Simulation summary

[r2SCAN] orthorhombic TaFe2Ca2N5 [Cmc21]: energy of formation = -0.9 eV/atom
[r2SCAN+rVV10] monoclinic ordered Mg0.25Hg0.75O [C2]: energy of formation = -1.1 eV/atom
[r2SCAN] CoRh3Zn4 [Im-3m]: energy of formation = -0.3 eV/atom
[r2SCAN] CuAl2-type FeZr2, without spin polarization: energy of formation = 0.1 eV/atom
[r2SCAN+rVV10] cubic CoV [Pm-3m]: energy of formation = -0.2 eV/atom
[r2SCAN+rVV10] monoclinic RuSF2 [P21/c]: energy of formation = -1.4 eV/atom
[r2SCAN+rVV10] RuPoBr6 [R-3m]: energy of formation = -0.3 eV/atom
[r2SCAN] orthorhombic Sc3TmO6 [Pcca]: energy of formation = -3.9 eV/atom
[r2SCAN] Cr2Ge [C2/m]: energy of formation = 0.0 eV/atom
[r2SCAN+U] monoclinic NiYCaF7 [P21]: energy of formation = -3.7 eV/atom
[r2SCAN+U] monoclinic Ti2KF7 [P2/m]: energy of formation = -3.6 eV/atom
[r2SCAN+rVV10] monoclinic Ge2MoS7 [P2]: energy of formation = -0.5 eV/atom
[r2SCAN] rhombohedral CsI2Cl [R3m]: energy of formation = -1.1 eV/atom
[r2SCAN] tetragonal MnZnO2 [I-42d]: energy of formation = -1.8 eV/atom
[r2SCAN] orthorhombic MnCoSrN2 [Cmcm]: energy of formation = -0.5 eV/atom
[r2SCAN] orthorhombic Sn2NbLa [Cmcm]: energy of formation = -0.5 eV/atom
[r2SCAN] hexagonal Li3O [P63/mcm]: energy of formation = -1.3 eV/atom
[r2SCAN] orthorhombic SnCaSr [Pnma]: energy of formation = -0.8 eV/atom
[r2SCAN] tetragonal HfAg2SiO5 [P4/nmm]: energy of formation = -2.2 eV/atom
[r2SCAN+rVV10] orthorhombic Nb2TiS4 [Pmma]: energy of formation = -1.5 eV/atom
[HSE06] Lu2Cr6MoN9 [R-3]: energy of formation = -0.9 eV/atom
[r2SCAN+rVV10] Pb3O2 [Pbcm]: energy of formation = -1.0 eV/atom
[r2SCAN+rVV10] Ge3As2Se3 [R3m]: energy of formation = -0.1 eV/atom
[r2SCAN] monoclinic Ga2Mg2O5 [P2/m]: energy of formation = -2.5 eV/atom
[r2SCAN+rVV10] rhombohedral Sr2As [R-3m]: energy of formation = -1.0 eV/atom
[r2SCAN] orthorhombic MnSr2OS3 [Cmc21]: energy of formation = -1.7 eV/atom
[r2SCAN] monoclinic TiCu2O5 [C2]: energy of formation = -1.6 eV/atom
[r2SCAN+rVV10] trigonal MoAu4Te4 [P-3]: energy of formation = 0.0 eV/atom
[r2SCAN+U] Au5VO4 [P-1]: energy of formation = -0.7 eV/atom
[r2SCAN] tetragonal Ru40MoSi39 [I4/m]: energy of formation = -0.6 eV/atom
[r2SCAN] orthorhombic Al2Si [Imma]: energy of formation = 0.0 eV/atom
[r2SCAN] orthorhombic AlGa2Ho4Si2 [Amm2]: energy of formation = -0.8 eV/atom